Rb2K2AgF5 in C2/m, no. 12
functional: r2SCAN+SOC
atomic volume: 19.1 A^3/atom

VAgZn2 in P4/mmm
functional: PBEsol
atomic volume: 14.2 A^3/atom

ordered Cs0.25K0.75Cl in Cmmm, no. 65, biaxially strained by +1.5% in the (010) plane
functional: r2SCAN+D4
atomic volume: 34.7 A^3/atom

GaAl2As2P in Cm
functional: PBEsol
atomic volume: 21.9 A^3/atom

TlLi2PO4 in I-42m, no. 121, -1.5% uniaxial strain parallel to [100]
functional: PET-MAD-S 1.6 (machine-learned potential)
atomic volume: 12.4 A^3/atom

Tl3KF4 in Pm, no. 6
functional: PBEsol+D3
atomic volume: 19.8 A^3/atom

HgGeSb2 in R-3m, no. 166
functional: BEEF-vdW
atomic volume: 27.2 A^3/atom

Ir5Re in Cmmm, no. 65
functional: r2SCAN
atomic volume: 14.3 A^3/atom

In4AuCuSc6 in I4/mmm, no. 139
functional: MACE-MPA-0 (machine-learned potential)
atomic volume: 21.3 A^3/atom

γ-molybdenum monocarbide, biaxially strained by +2% in the (0001) plane
functional: PET-OMAD-S (machine-learned potential)
atomic volume: 10.5 A^3/atom

InY2Si in Amm2, no. 38
functional: PBEsol
atomic volume: 24.2 A^3/atom

AlPt2MgCa in I-4m2, no. 119
functional: r2SCAN
atomic volume: 19.4 A^3/atom